TiNbSi4 (Amm2), -1.5% uniaxial strain along [001]; PET-OMat-S (machine-learned potential); volume: 14.6 Å³/atom